First-principles data

The etch step (*N)2(*NH)Si(OH) + H2O(g) + H2O(g) → (*N)(*NH)Si(OH)2 + *NH + H2O(g) (H2O breaking the Si-N back bond (to *N), with a second H2O as the proton's relay) on Si$_3$N$_4$ (amorphous, surface NH$_2$: 4.3 nm⁻², surface NH: 4.3 nm⁻²) (Si site with initial bond lengths Si-O 1.64 Å and Si-N 1.71, 1.79, 1.86 Å, breaking the 1.86 Å bond, 1.16 nm² cell) was studied in rev-vdW-DF2//r²SCAN+rVV10 (remark: not checked against measurements; its edge-sharing tetrahedra may be unusually reactive; one patch of a glass that a learned potential made; one site of one small amorphous model; the surface is metastable, as it has a lower form), where its reaction energy (from the separated reactants to the separated products) equals -1.57 eV.
vacancy-compensated Ce-doped zinc-blende Zn$_{0.67}$Mg$_{0.33}$O (Ce on 4.17% and vacancies on 4.17% of cation sites) (zero external stress, random alloy modelled by one Zn$_{28}$Mg$_{16}$Ce$_2$O$_{48}$ SQS) was studied in r²SCAN+rVV10, where its volume per cation site equals 23.68 Å³.
Within r²SCAN+rVV10//rev-vdW-DF2, the reaction Ru(CH2CHCHCH2)(PhEt)* → Ru(CH2CHCHCH2)* + PhEt* on Ru(0001) precovered with 7.5 NH per nm² (1.59 nm² cell, PhEt: ethylbenzene) (remark: the same calculation in rev-vdW-DF2 missed its lab check on clean surfaces' barriers; an adsorbate's ring lies on the surface, and has nearly left its metal; the layer has a lower arrangement that the search missed; the saddle has no imaginary mode on a rigid slab; the top lies below the separated reactants or products) is found to have an activation barrier from the adsorbed reactant of -0.08 eV.
Within HSE06 on r²SCAN+rVV10 geometries, rock-salt GaN co-doped with 8.33 at.% Be and 8.33 at.% Hf (cation basis) (zero external stress, random alloy modelled by one Ga$_{40}$Be$_4$Hf$_4$N$_{48}$ SQS) (remark: this method missed its lab check) is found to have a calculated band gap (counting any defect levels) of 2.52 eV.
gaseous Ag(PF3) (name: (trifluorophosphine)silver) was studied in binary-encounter-Bethe (BEB) theory on G0W0 levels//ωB97X-D3(BJ) (remark: not checked against measurements), where its total electron-impact ionization cross section at 8 eV equals 0.284 Å², its total electron-impact ionization cross section at 10 eV equals 0.743 Å², its total electron-impact ionization cross section at 12 eV equals 1.15 Å², its total electron-impact ionization cross section at 15 eV equals 2.25 Å², its total electron-impact ionization cross section at 20 eV equals 4.26 Å² and its total electron-impact ionization cross section at 30 eV equals 7.65 Å².
Be on Ga's site next to Ge on Ga's site in β-Ga2O3 (C2/m) (charge +1, spin 1/2, on the Ga site with 4 O at a mean 1.84 Å and the Ga site with 4 O at a mean 1.84 Å, about C1 symmetry, nucleus: Ga with 6 O at 1.91 to 2.12 Å, 2.12 Å from the atom with the most spin) was studied in DD-PBE0 on HSE06 geometries (remark: the isotropic part lacks core polarization), where its isotropic ⁶⁹Ga hyperfine coupling a equals -42.9 MHz and its axial ⁶⁹Ga hyperfine coupling b (A∥ = a + 2b) equals -0.72 MHz.
Within rev-vdW-DF2, the reaction H2* + I* → HI* + H* on Al-terminated Al3Ta(110) precovered with 6.5 I per nm² (1.4 nm² cell) (remark: not checked against measurements; the layer rearranges into a higher form than its reference, and a lower one may exist; an adsorbed state may be short-lived; the surface itself rearranges; the layer rearranges into a lower form than its reference; the layer has a lower arrangement that the search missed) is found to have a reaction energy (each species adsorbed separately) of 0.05 eV.
Within PBE0-D3(BJ) on r²SCAN+rVV10 geometries, the reaction B-N + H2S → B-SH + H-N of one molecule with one B-N bond in a-BN (sp²) (scission of a representative 1.51 Å bond, with 3 N around the attacked boron and 3 B around the leaving nitrogen, whose other bonds lie 102° and 125° from it) (remark: not checked against measurements; the glass is a bond-switching model) is found to have an energy of the molecule beside the bond before it reacts (relative to the free gas and the empty glass) of -0.20 eV.